Simulation summary

Zr5Zn in P-62m by HSE => N(E) within ~0.2 eV of EF 0.539 states/eV per atom